formula  symmetry  case  method  result
Hf₂ZrTiN₄  C2/m, monoclinic  neutral Ti_Zr defect, periodic cell with 32 atoms  DFT-LDA  mean density of states in a window of roughly ±0.4 eV centred on E_F 0.383 states/eV per atom
TaW  Pm3̄m, cubic  (110) face, t_film = 6.9 Å  DFT (PBE)  surface formation energy 3.0 J m⁻²
α-Zr  -  (101̄1) face, t_film = 12.1 Å  DFT-LDA  mean density of states in a window of roughly ±0.2 eV centred on E_F 1.369 states/eV per atom
Au₃In  Pmmn, orthorhombic  (100) face, t_film = 9.4 Å  DFT (PBEsol)  mean density of states in a window of roughly ±0.2 eV centred on E_F 0.400 states/eV per atom
ordered In₀.₅Al₀.₅N  P3m1, trigonal  (112̄0) face, t_film = 9.9 Å  DFT (PBE)  E_vac − E_CBM 4.2 eV
Ga₃PAs₂  Cm, monoclinic  Ge_As defect (site 1 of 4), 1-in-8 replacement  DFT (PBEsol)  lattice parameter along the a axis 20.65 Å; cell parameter along the b axis 3.938 Å; unit-cell parameter c 6.817 Å; average distance from the impurity site to the 4 nearest atoms 2.423 Å; lattice volume change on a per-atom basis 0.064 %
CuSe₂  Pnnm, orthorhombic  -  PBE+D3(BJ)  mean density of states in a window of roughly ±0.2 eV centred on E_F 0.485 states/eV per atom
YB6  Pm-3m  Lu substituting for Y, 1 in 8  r2SCAN meta-GGA  energy of substitution 0.8 eV